Simulation summary

[PBEsol ΔSCF on r2SCAN+rVV10 geometries] bare Ru(0001) surface, surface Ru atom (bonded to H and 9 Ru; level with the adsorbate-free surface's top heavy atom; one of 4 alike) beside reacted H2S (split into S (on Ru) and 2 × H (on Ru)), coverage = 0.99/nm2 (remark: other products may be lower): Ru 3d5/2 binding energy (referenced to the Fermi level, calibrated to one measured line) = 279.71 eV, Ru 3d5/2 core-level shift with respect to the substrate line = -0.29 eV